DFT results

Mo3Mn in P4/mmm, (104) surface; r²SCAN; work function: 4.54 eV
trigonal MnCr2 in P-3m1, #164, (0001) surface plane; r²SCAN+rVV10; work function: 3.84 eV
FeAl in P4/mmm, (210) surface; r²SCAN; work function: 4.30 eV
LaRh2Ga2 in P4/nmm, (103) surface; r²SCAN; work function: 3.84 eV
tetragonal Ta5Te in P4/mmm, #123, (001) surface plane; r²SCAN; work function: 3.98 eV
hexagonal CrAcGe3 in P63/mmc, #194, (10-10) surface plane; r²SCAN; work function: 3.63 eV
tetragonal Cu5Co3 in P4/mmm, #123, (102) surface plane; r²SCAN; work function: 4.64 eV
hexagonal InCr4GeC2 in P63/mmc, #194, (10-14) surface plane; r²SCAN; work function: 4.25 eV
monoclinic Ti2BC in C2/m, #12, (113) surface plane; r²SCAN; work function: 4.03 eV
orthorhombic InPd4Mn3 in Pmma, #51, (100) surface plane; r²SCAN; work function: 4.46 eV
monoclinic Pt5Ge in C2/m, #12, (110) surface plane; r²SCAN; work function: 5.41 eV
La4GdO7 in R-3m, (01-12) surface; r²SCAN; work function: 2.56 eV
orthorhombic PdFe2Mn in Immm, #71, (010) surface plane; r²SCAN; work function: 4.37 eV
BiTi11N11 in I4/mmm, (001) surface; r²SCAN; work function: 4.51 eV
tetragonal Re2RuO6 in P42/mnm, #136, (001) surface plane; r²SCAN; work function: 4.18 eV
tetragonal Co4LaB4 in P42/n, #86, (310) surface plane, nonmagnetic calculation; r²SCAN; work function: 4.00 eV